Calculated properties

In4Se3S [Pmn21] was studied in PET-MAD-S 1.6+D3(BJ) (machine-learned potential) (remark: without LO-TO splitting), where its highest phonon wavenumber at q = 0 (without LO–TO splitting) equals 283 cm⁻¹. Within PBEsol, the (001) surface of Hf2TiN3 [Immm] (18.7 Å film) is found to have an average DOS within approximately ±0.2 eV of the Fermi level of 0.491 states/eV per atom. The (11-20) surface of CoPd [R-3m] (9.2 Å film) was studied in PBEsol, where its vacuum work function equals 4.53 eV. A sheet of Pt3S2Se4 [C2/m] (1 layer) was studied in PBE+D3(BJ), where its cleavage energy equals 0.61 J/m2. Experiment gives NbC (Fm-3m) a mean surface energy of 2.35 J/m². The (110) surface of rock-salt NbC (7.9 Å film) was studied in PBE (remark: doubtful: it includes the strain energy of another functional's geometry), where its specific surface energy equals 3.07 J/m2. Within PET-MAD-S 1.6 (machine-learned potential), a substitutional Sb impurity at the Sn site in NaCl-type SnSe (1 in 16) is found to have a substitution energy E_sub of 0.57 eV. Within PBEsol, SnHf3O8 [C2/m] is found to have a cell volume per atom of 12.4 Å3/atom. The (11-20) surface of CoFe [P-6m2] (7.3 Å film) was studied in EAM (force field), where its specific surface energy equals 2.07 J/m2. The (110) surface of YSc2N3 [I4/mmm] (6.9 Å film) was studied in PBEsol, where its CBM depth below vacuum equals 3.17 eV. Within MACE-MPA-0+D3(BJ) (machine-learned potential), a neutral Sn-site vacancy in normal spinel Zn2SnO4 (28-atom cell, from the pure elements) is found to have a formation enthalpy of 8.89 eV. Si5C [Imm2] was studied in r²SCAN, where its average DOS within approximately ±0.4 eV of the Fermi level equals 0.057 states/eV per atom. Within WC, the (10-10) surface of GaAl5N6 [P31m] (14.1 Å film) (remark: doubtful: it includes the strain energy of another functional's geometry) is found to have a specific surface energy of 2.60 J/m2.